compound	space group	case	method	remark	result
gas-phase ligand exchange Rh(EtCp)(chd) + AlCl3 → Rh(chd)Cl + Al(EtCp)Cl2	-	chd: 1,3-cyclohexadiene	transition-state theory with Eckart tunneling on ωB97M-V//ωB97X-D3(BJ)	not checked against measurements; in ωB97M-V at 300 °C it's limited by the products' separation, so only an upper bound; overstated, as the saddle lies below the reactants	log10 rate constant (cm3 molecule-1 s-1, 100 °C, high-P limit) -27.6; log10 rate constant (cm3 molecule-1 s-1, 200 °C, high-P limit) -23.5; log10 rate constant (cm3 molecule-1 s-1, 300 °C, high-P limit) -20.8; log10 rate constant (cm3 molecule-1 s-1, 400 °C, high-P limit) -19.0
wurtzite GaN	P63mc	In on Ga's site next to a vacancy of Ga, net spin 1 μB at charge -2 and 0 μB at charge -3	HISS	such values missed their lab check	emission linewidth at 0 K for electron capture by the -2 charge state 0.44 eV; emission bandwidth at 0 K for hole capture by a center of charge -3 0.42 eV